Calculated properties

We ran WC on a sheet of Bi2Br5Cl (remark: doubtful: it includes the strain energy of another functional's geometry) and found that its energy of mixing from BiBr3 and BiCl3 as such sheets is 0.551 meV/atom.